Calculations on Al$_8$Fe$_5$ (space group I4/m, no. 87) with r²SCAN yield a shear modulus μ of 63 GPa and an elastic modulus of 161 GPa.
Calculations on In$_3$Mg$_2$Cu$_3$Si$_4$S$_{16}$ (space group P$\bar{4}$, no. 81) with HSE06 yield a calculated E$_g$^dir of 2.99 eV and a bandgap calculated with spin–orbit coupling (SOC) of 2.81 eV.